Calculated properties

| Crystal | Symmetry | Case | Theory | Remark | Result |
|---|---|---|---|---|---|
| Mo(110), with half a layer of O in threefold hollows (2×1) | - | N atom (in C9H17HfN2; bonded to 2 C and Hf) of reacted HfCp(NMe2)3 (split into C9H17HfN2 (on Mo and O) and C2H6N (on Mo)), coverage 0.89 per nm² | PBEsol ΔSCF on r²SCAN+rVV10 geometries | not checked against measurements; other products may be lower; the hole is probably overscreened in this small cell | core-level N 1s binding-energy shift (relative to N bonded to 2 C and Hf in gaseous HfCp(NMe2)3, a mean over 3 such atoms, after adding the adsorbate-free surface's work function) 0.17 eV |
| GaN(0001) with an overlayer of Al2SiO5 | - | N atom (bonded to 4 Ga at 1.92 to 2.00 Å; 2.0 Å from the defect's centre; 1.5 Å into the GaN from the interface at the Ga face (0001) of GaN) at a Ga dangling bond (backed by three N) (charge 0; spin moment 1 μB; 0.8 Å into the GaN from the interface at the Ga face (0001) of GaN) in a stack | HSE06 ΔSCF | atoms' shifts narrowly missed their lab check; one small model of the interface; the mean of any spin-split line | N 1s core-level shift relative to the mean binding energy inside defect-free GaN -0.01 eV |
| α-cristobalite SiO2(101) with 4.9 single silanols per nm² | - | N atom (in C8H22HfN3; bonded to 2 C and Hf; one of 2 alike) of the adsorbed product of the step O-Hf(NEt2)3* + NH3 → O-Hf(NH2)(NEt2)2* + HNEt2 (earlier: Hf(NEt2)4 binds at O-H and loses NEt2 as HNEt2), coverage 0.61 per nm² | HSE06 ΔSCF on r²SCAN+rVV10 geometries | not checked against measurements; the product may have lower forms | core-level shift of N 1s, referenced to N bonded to 2 C and Hf in isolated gas-phase Hf(NEt2)4 0.14 eV |
| h-BN | - | boron vacancy complexed with silicon on the boron site, at the measured lattice, charge -2, atom: N with 2 B at 1.42 to 1.59 Å and 1 Si at 1.64 Å, part of the defect | HSE06 ΔSCF on r²SCAN geometries | such values missed their lab check | N 1s core-level binding energy shift from the defect-free crystal -2.75 eV |
| TiO2(101) (anatase, clean surface) | - | N atom (bonded to 3 H, and to Ti of the surface) of intact adsorbed NH3, surface coverage 0.86 nm⁻² | HSE06 ΔSCF on r²SCAN+rVV10 geometries | not checked against measurements | N 1s CLS relative to N coordinated to 3 H in an isolated NH3 molecule 0.44 eV |
| β-phase Si3N4(0001) with F and NH densities of 6.0 and 6.0 per nm² | - | N atom (in C6H18N3Zr; bonded to 2 C and Zr; one of 3 alike) of reacted Zr(NMe2)4 (split into C6H18FN3Zr (with F from the slab, with no bond to the surface) and C2H6N (on Si)), surface coverage 0.67 nm⁻² | r²SCAN ΔSCF on r²SCAN+rVV10 geometries | not checked against measurements; other products may be lower | change in N 1s binding energy from that of N bonded to 2 C and Zr in tetrakis(dimethylamino)zirconium vapour 0.43 eV; initial-state term of the N 1s BE shift against N bonded to 2 C and Zr in tetrakis(dimethylamido)zirconium(IV) vapour 1.06 eV; final-state effect in the N 1s core-level binding energy shift with respect to N coordinated to 2 C and Zr in gas-phase TDMAZ -0.63 eV |
| wurtzite GaN | - | rhodium on the gallium site, charge +2, atom: N with 1 Rh at 1.92 Å and 3 Ga at 2.02 Å, 1.9 Å from the defect | PBEsol ΔSCF on r²SCAN geometries | such values missed their lab check; less sure, as charge may have moved towards the hole | N 1s core-level binding energy shift from the defect-free crystal 1.49 eV |
| hydroxylated α-Al2O3(0001), with 15.3 bridging OH per nm² | - | N atom (in C10H24N3W; bonded to 2 C and W) of the adsorbed product of the step O-H* + W(NtBu)2(NMe2)2 → O-W(NtBu)2(NMe2)* + HNMe2, coverage 0.73 per nm² | r²SCAN ΔSCF on r²SCAN+rVV10 geometries | not checked against measurements; the product may have lower forms | ΔBE N 1s (ref. N bonded to 2 C and W in gaseous W(NtBu)2(NMe2)2) -1.69 eV; initial-state part of the N 1s shift (relative to N bonded to 2 C and W in gaseous W(NtBu)2(NMe2)2) -1.14 eV; final-state (screening) part of the N 1s shift (relative to N bonded to 2 C and W in gaseous W(NtBu)2(NMe2)2) -0.55 eV |
| bare (010) surface of NiSi (space group Pnma, b < a and b < c) | - | N atom (bonded to C and Ta) of intact adsorbed Ta(NtBu)(NEt2)3, surface coverage 0.44 nm⁻² | RPBE ΔSCF on r²SCAN+rVV10 geometries | not checked against measurements; the thin slab distorts; the surface is metastable, as it has a lower form; a charge-transfer final state, so the main line may lie higher | core-level N 1s binding-energy shift (relative to N bonded to C and Ta in gaseous Ta(NtBu)(NEt2)3, after adding the adsorbate-free surface's work function) 0.28 eV |
| (0001) face of wurtzite-structure ZnO after hydroxylation, carrying 5.6 OH bridges per nm² | - | N atom (in C4H12InN2; bonded to 2 C and In) of the adsorbed product of the step O-H* + In(NMe2)3 → O-In(NMe2)2* + HNMe2, surface coverage 0.92 nm⁻² | PBEsol ΔSCF on r²SCAN+rVV10 geometries | not checked against measurements; the slab has an unscreened polarization field; the product may have lower forms | core-level N 1s binding-energy shift (relative to N bonded to 2 C and In in gaseous In(NMe2)3) -2.64 eV |
| bare TiN(100) surface | - | N atom (in C6H18N3Zr; bonded to 2 C and Zr, and to Ti of the surface; one of 2 alike) of the adsorbed product of the step Zr(NMe2)4 → Zr(NMe2)3* + NMe2*, surface coverage 0.86 nm⁻² | PBEsol ΔSCF on r²SCAN+rVV10 geometries | not checked against measurements; the program warned about the relaxation's electronic state; the product may have lower forms; the hole is probably overscreened in this small cell | N 1s BE shift (adsorbate-free surface WF added, ref. N bonded to 2 C and Zr in TDMAZ gas) -0.94 eV |
| GaN(1-100) with an overlayer of SiO2 | - | N atom (bonded to 4 Ga at 1.88 to 2.01 Å; 3.3 Å from the defect's centre; 3.4 Å into the GaN from the interface) at an N vacancy (charge +3; 4.4 Å into the GaN from the interface) in a stack | r²SCAN ΔSCF on HSE06 geometries | atoms' shifts narrowly missed their lab check; one small model of the interface | N 1s core-level shift relative to the mean binding energy inside defect-free GaN 1.51 eV |
| pristine Cu(111) | - | N atom (in C4H12N2Ti; bonded to 2 C and Ti; one of 2 alike) of the adsorbed product of the step Ti(NMe2)3* → Ti(NMe2)2* + NMe2* (earlier: Ti(NMe2)4 dissociates at its bond to NMe2), surface coverage 1.14 nm⁻² | RPBE ΔSCF on r²SCAN+rVV10 geometries | not checked against measurements; the product may have lower forms; the hole is probably overscreened in this small cell | N 1s binding energy shift with respect to N bound to 2 C and one Ti in gas-phase TDMAT (work function of the adsorbate-free surface added) -0.07 eV |
| gaseous 1,1-dimethylhydrazine (Me2NNH2) | - | N atom (bonded to N and 2 C), isolated gas-phase molecule | CCSD(T) with a fixed core hole on r²SCAN+rVV10 geometries | - | N 1s CLS relative to N coordinated to 3 H in an isolated NH3 molecule 0.02 eV |
| MgO | Fm-3m, #225 | nitrogen on the oxygen site complexed with aluminum on the magnesium site, charge 0, atom: N with 1 Al at 1.90 Å and 5 Mg at 2.07 to 2.14 Å, part of the defect | r²SCAN ΔSCF | such values missed their lab check | N 1s BE shift referenced to the nitrogen-on-oxygen defect with charge -1 1.02 eV; initial-state contribution to the N 1s core-level shift relative to substitutional N on the O site in charge state -1 0.97 eV; N 1s XPS shift due to final-state effects (referenced to nitrogen substituting for oxygen in the -1 charge state) 0.05 eV |
| zinc-blende InP | F-43m, #216 | phosphorus vacancy complexed with nitrogen on the phosphorus site, charge +1, atom: N with 4 In at 2.18 to 2.28 Å, part of the defect | r²SCAN ΔSCF | such values missed their lab check; one k-point can split like atoms by about 0.3 eV | N 1s BE shift referenced to the nitrogen-on-phosphorus defect with charge 0 0.36 eV; initial-state contribution to the N 1s core-level shift relative to substitutional N on the P site in charge state 0 0.38 eV; N 1s XPS shift due to final-state effects (referenced to nitrogen substituting for phosphorus in the 0 charge state) -0.02 eV |
| β-Ga2O3 | C2/m, #12 | nitrogen on the oxygen site complexed with hafnium on the gallium site, charge 0, on the O site with 4 Ga at 1.87 to 2.07 Å and the Ga site with 6 O at 1.94 to 2.07 Å, atom: N with 3 Ga at 1.86 to 2.00 Å and 1 Hf at 2.10 Å, part of the defect | HSE06 ΔSCF on r²SCAN geometries | such values missed their lab check | N 1s BE shift referenced to the nitrogen-on-oxygen defect with charge -1 0.43 eV |
| monoclinic HfO2(010) sandwiched between TiN(001) electrodes with an excess of 7.5 O atoms/nm² | - | N atom (bonded to 5 Ti at 2.01 to 2.20 Å; 2.9 Å from the defect's centre; 2.5 Å into the electrode from the electrode's outer plane) at interstitial O (2.4 Å into the electrode from the electrode's outer plane) in a stack | LAK ΔSCF on r²SCAN geometries | atoms' shifts narrowly missed their lab check; one small model of the interface; includes a wider rearrangement of the stack | change in the same atom's N 1s binding energy on introducing the defect -0.20 eV |
| zircon-type ZrSiO4 | - | oxygen vacancy complexed with nitrogen on the oxygen site, charge +3, atom: N with 1 O at 1.56 Å, 1 Si at 1.81 Å and 2 Zr at 2.25 to 2.38 Å, part of the defect | r²SCAN ΔSCF | such values missed their lab check | N 1s BE shift referenced to the nitrogen-on-oxygen defect with charge -1 5.09 eV; initial-state contribution to the N 1s core-level shift relative to substitutional N on the O site in charge state -1 4.87 eV; N 1s XPS shift due to final-state effects (referenced to nitrogen substituting for oxygen in the -1 charge state) 0.22 eV |
| hydroxylated monoclinic HfO2(001), with 7.6 bridging OH per nm² | - | N atom (bonded to 2 C, and to Hf of the surface) of intact adsorbed pyridine, coverage 0.95 per nm² | PBEsol ΔSCF on r²SCAN+rVV10 geometries | not checked against measurements | N 1s BE shift from N bonded to 2 C in gaseous pyridine 0.29 eV |
| pristine Ta(110) | - | N atom (bonded to 2 H and C, and to Ta of the surface) of intact adsorbed aniline, surface coverage 0.81 nm⁻² | r²SCAN ΔSCF on r²SCAN+rVV10 geometries | not checked against measurements | core-level N 1s binding-energy shift (relative to N bonded to 2 H and C in gaseous aniline, after adding the adsorbate-free surface's work function) 0.41 eV; initial-state part of the N 1s shift (relative to N bonded to 2 H and C in gaseous aniline, after adding the adsorbate-free surface's work function) 3.07 eV; final-state (screening) part of the N 1s shift (relative to N bonded to 2 H and C in gaseous aniline, after adding the adsorbate-free surface's work function) -2.66 eV |
| pristine am-InGaZnO4 surface | - | N atom (bonded to 2 C and Ta, and to Ga of the surface) of intact adsorbed Ta(NMe2)5, surface coverage 0.86 nm⁻² | PBEsol ΔSCF on r²SCAN+rVV10 geometries | not checked against measurements; one small patch, and a learned potential made the glass; partly dissociated, with a bond stretched by over 18%; at best metastable, as a reacted form is lower; a bond of the surface opens | N 1s BE shift, ref. N bonded to 2 C and Ta in gaseous Ta(NMe2)5, averaged over 5 such atoms 1.24 eV |
| OH/H-terminated Ge(100)-(2×1) (one of each per dimer, all OH on the same side of the dimer row) | - | N atom (in C8H25HfN4; bonded to 2 C and Hf, and to Ge of the surface) of reacted Hf(NMe2)4 (turned into C8H26HfN4O (with H2O from the slab, on Ge and O)), surface coverage 0.78 nm⁻² | PBEsol ΔSCF on r²SCAN+rVV10 geometries | not checked against measurements; other products may be lower | ΔEB(N 1s) vs. N bonded to 2 C and 1 Hf in Hf(NMe2)4(g) 0.25 eV |
| TiN(111)/o-Hf0.5Zr0.5O2/TiN(111) capacitor with 5.6 excess O atoms/nm² | - | N atom (bonded to 6 Ti at 2.15 to 2.17 Å; 3.0 Å from the defect's centre; 3.5 Å into the electrode from the electrode's outer plane that the polarization points away from) at O on N's site (3.5 Å into the electrode from the electrode's outer plane that the polarization points towards) in a stack | LAK ΔSCF on r²SCAN geometries | atoms' shifts narrowly missed their lab check; one small model of the interface; the oxide has a head-to-head domain wall | change in the same atom's N 1s binding energy on introducing the defect 0.06 eV |
| pristine Rh(111) | - | N atom (bonded to H, and to 3 Rh of the surface) of intact adsorbed NH, surface coverage 1.01 nm⁻² | PBEsol ΔSCF on r²SCAN+rVV10 geometries | not checked against measurements | N 1s BE shift from N with 3 bonded H neighbors in NH3 vapor (WF of the adsorbate-free surface added) -2.35 eV |
| surface-hydroxylated m-ZrO2(001) (7.5 OH_br/nm²) | - | N atom (in C6H18HfN3; bonded to 2 C and Hf, and to Zr of the surface) of the adsorbed product of the step O-H* + Hf(NMe2)4 → O-Hf(NMe2)3* + HNMe2, surface coverage 0.93 nm⁻² | r²SCAN ΔSCF on r²SCAN+rVV10 geometries | not checked against measurements; the product may have lower forms | ΔEB(N 1s) vs. N bonded to 2 C and 1 Hf in Hf(NMe2)4(g) -0.14 eV; initial-state contribution to ΔCEBE(N 1s) w.r.t. N bonded to 2 C and Hf in an isolated Hf(NMe2)4 molecule 0.92 eV; ΔBE_final-state(N 1s) vs. N bonded to 2 C and Hf in Hf(NMe2)4(g) -1.06 eV |
| Si2N2O film on the Si(001) substrate | - | N atom (bonded to 3 Si at 1.69 to 1.83 Å; 3.5 Å from the defect's centre; 0.3 Å into the Si from the interface) at an N vacancy (charge +1; 3.2 Å into the amorphous Si2N2O from the interface) in a stack | PBEsol ΔSCF on HSE06 geometries | atoms' shifts narrowly missed their lab check; one small model of the interface; includes this model's interface dipole | ΔEB(N 1s) referenced to the average line position inside the a-Si2N2O layer without the defect 0.56 eV; initial-state contribution to the N 1s core-level shift relative to the mean line position inside defect-free amorphous Si2N2O 1.33 eV; ΔBE(N 1s), final-state component, w.r.t. avg. BE inside defect-free a-Si2N2O -0.77 eV |
| bare AlN(10-10) surface | - | N atom (bonded to 2 H and N, and to Al of the surface; donating an H bond to N; one of 2 alike) of intact adsorbed N2H4, surface coverage 1.08 nm⁻² | r²SCAN ΔSCF on r²SCAN+rVV10 geometries | not checked against measurements | N 1s core-electron binding energy shift (ΔCEBE) relative to N bound to 2 H and N in an isolated N2H4 molecule 0.58 eV; N 1s BE shift due to initial-state effects (ref. N bound to 2 H and N in N2H4 vapour) 2.86 eV; relaxation contribution to the N 1s chemical shift, referenced to nitrogen bonded to 2 H and one N in the free N2H4 molecule -2.28 eV |
| Si3N4 on polar-face GaN | - | N atom (bonded to 2 Si at 1.73 to 1.75 Å and 1 Ga at 1.94 Å; 0.0 Å from the defect's centre; 1.2 Å into the amorphous Si3N4 from the interface at the Ga face (0001) of GaN) at an N dangling bond (backed by two Si and one Ga) (charge -1; 1.2 Å into the amorphous Si3N4 from the interface at the Ga face (0001) of GaN) in a stack | PBEsol ΔSCF on HSE06 geometries | atoms' shifts narrowly missed their lab check; one small model of the interface | change in the same atom's N 1s binding energy on introducing the defect -2.32 eV; ΔEB^initial(N 1s) vs. the same atom without the defect -2.09 eV; final-state term of ΔEB(N 1s) relative to the same atom in the defect-free model -0.23 eV |
| Si3N4 film on the Si(001) substrate | - | N atom (bonded to 3 Si at 1.65 to 1.78 Å; 2.8 Å from the defect's centre; 3.7 Å into the amorphous Si3N4 from the other interface) at an N vacancy (charge +1; 4.3 Å into the amorphous Si3N4 from the interface) in a stack | HSE06 ΔSCF | atoms' shifts narrowly missed their lab check; one small model of the interface | ΔEB(N 1s) referenced to the average line position inside the a-Si3N4 layer without the defect 1.50 eV |
| (111) facet of In2O3 in the bixbyite structure, hydroxylated to 3.4 bridging OH per nm² | - | N atom (in C4H12NSi; bonded to 2 C and Si, and to In of the surface) of the adsorbed product of the step O-H* + SiH2(NEt2)2 → O-SiH2(NEt2)* + HNEt2, surface coverage 0.56 nm⁻² | r²SCAN ΔSCF on r²SCAN+rVV10 geometries | not checked against measurements; the product may have lower forms | core-level N 1s binding-energy shift relative to N bonded to 2 C and Si in gaseous SiH2(NEt2)2 -0.46 eV; initial-state part of the N 1s shift (relative to N bonded to 2 C and Si in gaseous SiH2(NEt2)2) 0.89 eV; final-state (screening) part of the N 1s shift (relative to N bonded to 2 C and Si in gaseous SiH2(NEt2)2) -1.35 eV |
| bare GaAs(110) surface | - | N atom (bonded to 2 C, and to Ga of the surface) of intact adsorbed Sn(NMe2)4, surface coverage 0.74 nm⁻² | PBEsol ΔSCF on r²SCAN+rVV10 geometries | not checked against measurements; partly dissociated, with a bond stretched by over 18% | N 1s core-level shift relative to N bonded to 2 C and Sn in gas-phase Sn(NMe2)4 -0.39 eV |